Simulation summary

Crystal & Symmetry & Case & Theory & Remark & Result \\
\hline
CsZn2BO3Cl2 & R32 & biaxial ε∥ = -1.5%, (0001) plane & HSE06 hybrid DFT & - & calculated band gap 5.50 eV \\
Mn2CoGe & F-43m & - & PBEsol+DMFT & - & maximum dynamically screened moment of a d shell in the paramagnetic state 3.321 μ_B; instantaneous d-shell moment (maximum over sites) 3.525 μ_B \\
NaMgBN2 & I-4m2 & -1.5% axial strain in the [001] direction & r2SCAN meta-GGA & - & static dielectric constant κ 5.7 \\
ZrAs2O6F2 & P-3m1 & - & HSE06+D3 & - & lattice parameter a 5.683 Å; calculated density 3.655 g/cm^3; mean distance to the closest neighbouring atom 1.700 Å; minimum first-shell distance around F 1.705 Å; longest F bond length in the first coordination shell 1.705 Å \\
WMo3 & Cmmm & - & rev-vdW-DF2 & - & DOS near EF (about ±0.2 eV) 0.611 states/eV per atom; average band velocity magnitude at EF 7.029 10⁵ m/s \\
Ti3AuN2 & P63/mmc & - & r2SCAN meta-GGA & - & bulk resistivity at room temperature 42.5 micro-ohm cm \\
TaSi3Ge4 & R3m & - & optB88-vdW & - & DOS near EF (about ±0.2 eV) 0.526 states/eV per atom \\
Mo3AlGa2Sb3 & Fmm2 & biaxial ε∥ = -0.8%, (100) plane & DFT (PBEsol) & - & average volume per atom 16.7 Å³ per atom \\
BeSnPAs & I212121 & - & DFT (PBEsol) & without LO-TO splitting & maximum zone-center phonon frequency (no LO-TO splitting) 564 cm-1 \\
La2PdCu & Fm-3m & - & r2SCAN meta-GGA & - & calculated density 7.570 g/cm^3; mean distance to the closest neighbouring atom 3.171 Å; lattice parameter a 7.324 Å; average of the 8 shortest interatomic distances from the Pd site 3.171 Å \\
TaPt & Pmma & - & PET-OMAD-S (machine-learned potential) & without LO-TO splitting & maximum zone-center phonon frequency (no LO-TO splitting) 179 cm-1 \\
Sn2HfSiO6 & R3 & biaxial ε∥ = -3%, (0001) plane & GW (G0W0 from HSE06) & - & calculated minimum vertical band gap 5.021 eV \\
MoPt2S6 & C2/m & - & HSE06 hybrid DFT & - & net magnetic moment μ 0.22 Bohr magnetons per atom \\
ScTlGeCl6 & P312 & - & DFT-LDA & - & calculated minimum vertical band gap 2.876 eV \\
ScPd4Au & F-43m & - & SevenNet-0 (machine-learned potential) & - & polycrystalline P-wave velocity 4.216 km s⁻¹; transverse elastic wave velocity in the polycrystal 1.858 km s⁻¹; Debye temperature (elastic) 242.2 K \\
CsYIn2I4Br2 & P1 & - & DFT (PBEsol) & - & average volume per atom 44.3 Å³ per atom \\